First-principles data

At the PBEsol level, rock-salt SnP (Fm-3m) (r2SCAN structure) shows a product ρλ of resistivity and mean free path (constant mean free path) of 9.02 ×10⁻¹⁶ Ω m².
According to r²SCAN, BaMo3Se3 (P63/m) (r2SCAN structure) has a product ρλ of resistivity and mean free path (constant mean free path, along a) of 173 ×10⁻¹⁶ Ω m², a product ρλ of resistivity and mean free path (constant mean free path, along c) of 14.9 ×10⁻¹⁶ Ω m² and a product ρλ of resistivity and mean free path (constant mean free path, from the conductivity's mean over directions) of 38.1 ×10⁻¹⁶ Ω m².
According to r²SCAN, tungsten diarsenide (WAs2) (C2/m) (r2SCAN-relaxed structure, b < c < a) has a product ρλ of resistivity and mean free path (constant mean free path, from the conductivity's mean over directions) of 23.5 ×10⁻¹⁶ Ω m².
At the HSE06 level, TaSiAs (P4/nmm) (crystal structure from r2SCAN) shows a product ρλ of resistivity and mean free path (constant mean free path, along a) of 31.8 ×10⁻¹⁶ Ω m², a product ρλ of resistivity and mean free path (constant mean free path, along c) of 29.8 ×10⁻¹⁶ Ω m² and a product ρλ of resistivity and mean free path (constant mean free path, from the conductivity's mean over directions) of 31.1 ×10⁻¹⁶ Ω m².
According to LAK, YZnSn (P63/mmc) (r2SCAN structure) has a product ρλ of resistivity and mean free path (constant mean free path, along a) of 42.4 ×10⁻¹⁶ Ω m², a product ρλ of resistivity and mean free path (constant mean free path, along c) of 88.5 ×10⁻¹⁶ Ω m² and a product ρλ of resistivity and mean free path (constant mean free path, from the conductivity's mean over directions) of 51.3 ×10⁻¹⁶ Ω m².
According to LAK, MnP-type RhSb (geometry optimized at the r²SCAN level, axis convention b < a < c) has a product ρλ of resistivity and mean free path (constant mean free path, along a) of 20.9 ×10⁻¹⁶ Ω m², a product ρλ of resistivity and mean free path (constant mean free path, along b) of 19.2 ×10⁻¹⁶ Ω m², a product ρλ of resistivity and mean free path (constant mean free path, along c) of 21.1 ×10⁻¹⁶ Ω m² and a product ρλ of resistivity and mean free path (constant mean free path, from the conductivity's mean over directions) of 20.4 ×10⁻¹⁶ Ω m².
At the HSE06 level, BaSb3 (C2/m) (r2SCAN-optimized geometry, lattice parameters a > b > c) (remark: without dispersion, so weakly bound layers or chains may lie too far apart; its Fermi surface is small, so slight doping could change this greatly) shows a product ρλ of resistivity and mean free path (constant mean free path, from the conductivity's mean over directions) of 184 ×10⁻¹⁶ Ω m².
At the r²SCAN level, B2 LuMg (Pm-3m) (crystal structure from r2SCAN) shows a product ρλ of resistivity and mean free path (constant mean free path) of 11.0 ×10⁻¹⁶ Ω m².
At the PBEsol level, Lu3Cu3Ga8 (Immm) (structure optimized with r2SCAN, axes chosen so that c > b > a) shows a product ρλ of resistivity and mean free path (constant mean free path, along a) of 22.4 ×10⁻¹⁶ Ω m², a product ρλ of resistivity and mean free path (constant mean free path, along b) of 20.0 ×10⁻¹⁶ Ω m², a product ρλ of resistivity and mean free path (constant mean free path, along c) of 32.1 ×10⁻¹⁶ Ω m² and a product ρλ of resistivity and mean free path (constant mean free path, from the conductivity's mean over directions) of 23.8 ×10⁻¹⁶ Ω m².
According to HSE06, LiRhAl2 (Fm-3m) (r2SCAN structure) has a product ρλ of resistivity and mean free path (constant mean free path) of 8.34 ×10⁻¹⁶ Ω m².
At the r2SCAN+SOC level, Ca6Ag16N (Im-3m) (crystal structure from r2SCAN) shows a product ρλ of resistivity and mean free path (constant mean free path) of 26.9 ×10⁻¹⁶ Ω m².
According to r2SCAN+SOC, La2RhIn8 (P4/mmm) (crystal structure from r2SCAN) has a product ρλ of resistivity and mean free path (constant mean free path, along a) of 14.9 ×10⁻¹⁶ Ω m², a product ρλ of resistivity and mean free path (constant mean free path, along c) of 34.8 ×10⁻¹⁶ Ω m² and a product ρλ of resistivity and mean free path (constant mean free path, from the conductivity's mean over directions) of 18.4 ×10⁻¹⁶ Ω m².
At the PBEsol level, GeP3 (R-3m) (r2SCAN structure) shows a product ρλ of resistivity and mean free path (constant mean free path, along a) of 24.7 ×10⁻¹⁶ Ω m², a product ρλ of resistivity and mean free path (constant mean free path, along c) of 16.6 ×10⁻¹⁶ Ω m² and a product ρλ of resistivity and mean free path (constant mean free path, from the conductivity's mean over directions) of 21.2 ×10⁻¹⁶ Ω m².
According to LAK, body-centered cubic mercury (crystal structure from r2SCAN) (remark: the lattice has imaginary phonons at 295 K in one or more functionals) has a product ρλ of resistivity and mean free path (constant mean free path) of 28.0 ×10⁻¹⁶ Ω m².
At the PBEsol level, LuPtAs (P63/mmc) (crystal structure from r2SCAN) shows a product ρλ of resistivity and mean free path (constant mean free path, along a) of 44.6 ×10⁻¹⁶ Ω m², a product ρλ of resistivity and mean free path (constant mean free path, along c) of 15.2 ×10⁻¹⁶ Ω m² and a product ρλ of resistivity and mean free path (constant mean free path, from the conductivity's mean over directions) of 27.2 ×10⁻¹⁶ Ω m².
According to LAK, A15 Mo3Ge (Pm-3n) (r2SCAN structure) has a product ρλ of resistivity and mean free path (constant mean free path) of 9.36 ×10⁻¹⁶ Ω m².
At the PBEsol level, Nb4N5 (I4/m) (crystal structure from r2SCAN) shows a product ρλ of resistivity and mean free path (constant mean free path, along a) of 31.9 ×10⁻¹⁶ Ω m², a product ρλ of resistivity and mean free path (constant mean free path, along c) of 7.07 ×10⁻¹⁶ Ω m² and a product ρλ of resistivity and mean free path (constant mean free path, from the conductivity's mean over directions) of 14.7 ×10⁻¹⁶ Ω m².
According to HSE06, LuNiGe3 (Cmmm) (r2SCAN cell and atomic positions, with b > a > c) has a product ρλ of resistivity and mean free path (constant mean free path, along a) of 15.2 ×10⁻¹⁶ Ω m², a product ρλ of resistivity and mean free path (constant mean free path, along b) of 57.7 ×10⁻¹⁶ Ω m², a product ρλ of resistivity and mean free path (constant mean free path, along c) of 16.4 ×10⁻¹⁶ Ω m² and a product ρλ of resistivity and mean free path (constant mean free path, from the conductivity's mean over directions) of 20.8 ×10⁻¹⁶ Ω m².
At the LAK level, AgAuCd2 (Fm-3m) (crystal structure from r2SCAN) (remark: the lattice has imaginary phonons at 295 K in one or more functionals) shows a product ρλ of resistivity and mean free path (constant mean free path) of 9.72 ×10⁻¹⁶ Ω m².
At the r²SCAN level, HfMo2 (Fd-3m) (remark: not checked against measurements) shows a product ρλ of resistivity and mean free path (constant mean free path) of 12.1 ×10⁻¹⁶ Ω m².
According to TASK, ZrNi2Si2 (I4/mmm) (remark: not checked against measurements) has a product ρλ of resistivity and mean free path (constant mean free path, along a) of 11.8 ×10⁻¹⁶ Ω m², a product ρλ of resistivity and mean free path (constant mean free path, along c) of 7.19 ×10⁻¹⁶ Ω m² and a product ρλ of resistivity and mean free path (constant mean free path, averaged over directions) of 9.75 ×10⁻¹⁶ Ω m².
According to PBEsol, L12 CuAu3 (crystal structure from r2SCAN) has a product ρλ of resistivity and mean free path (constant mean free path) of 10.7 ×10⁻¹⁶ Ω m².
At the HSE06 level, LaIrGe (I41md) (crystal structure from r2SCAN) shows a product ρλ of resistivity and mean free path (constant mean free path, along a) of 32.0 ×10⁻¹⁶ Ω m², a product ρλ of resistivity and mean free path (constant mean free path, along c) of 46.5 ×10⁻¹⁶ Ω m² and a product ρλ of resistivity and mean free path (constant mean free path, from the conductivity's mean over directions) of 35.7 ×10⁻¹⁶ Ω m².
At the PBEsol level, Nb5Ga13 (Cmmm) (r2SCAN cell and atomic positions, with b > a > c) shows a product ρλ of resistivity and mean free path (constant mean free path, along a) of 27.8 ×10⁻¹⁶ Ω m², a product ρλ of resistivity and mean free path (constant mean free path, along b) of 42.1 ×10⁻¹⁶ Ω m², a product ρλ of resistivity and mean free path (constant mean free path, along c) of 20.9 ×10⁻¹⁶ Ω m² and a product ρλ of resistivity and mean free path (constant mean free path, from the conductivity's mean over directions) of 27.9 ×10⁻¹⁶ Ω m².